Computed values

Crystal & Symmetry & System & Method & Result \\
\hline
WSTe & F-43m & (110) surface, 9.0 Å film & r²SCAN+D3(BJ) & work function 4.89 eV \\
ZrNbO4 & C2/m & neutral Zr-on-Nb antisite, 36-atom cell & DFT-HSE06 & computed widest gap near the Fermi level 3.046 eV; computed gap between filled and empty levels 0.000 eV \\
Mo$_3$Cr$_3$ZrP$_4$ & P$\bar{6}$m2, No. 187 & - & DFT-PBEsol & density 7.343 g/cm³; mean distance to the nearest neighbour 2.403 Å; lattice constant a 7.345 Å; lattice constant c 3.189 Å; mean distance from Cr to its 4 nearest neighbours 2.357 Å; mean distance from Mo to its 4 nearest neighbours 2.399 Å \\
Ge$_3$Si$_3$C$_2$ & Pm, No. 6 & - & DFT-PBEsol & reflectance at 589 nm 40.70 %; refractive index at 589 nm 4.226; extinction coefficient at 589 nm 1.093; refractive index at 193 nm 1.223; extinction coefficient at 193 nm 2.770 \\
Ag$_4$La$_3$Ba & P4/mmm, No. 123 & neutral Ag monovacancy, supercell size: 32 atoms & DFT-PBEsol & density of states within about 0.4 eV of the Fermi level 1.054 states/eV per atom \\
Co$_3$Mn$_2$Ge & P$\bar{3}$m1, No. 164 & - & PET-OMat-S (machine-learned potential) & elastic constant C44 80.81 GPa; Poisson's ratio (Hill average) 0.300; longitudinal speed of sound in a polycrystal 6.181 km/s; transverse speed of sound in a polycrystal 3.304 km/s; elastic Debye temperature 484.2 K \\
Mg3Pd & P63/mmc & (11-20) surface, 9.2 Å film & DFT-PBEsol & surface energy 0.95 J/m2 \\
Al$_4$Ni$_2$PtIr & I4mm, No. 107 & (100) surface, 4.1 Å thick film & DFT-r2SCAN & density of states within about 0.2 eV of the Fermi level 0.609 states/eV per atom \\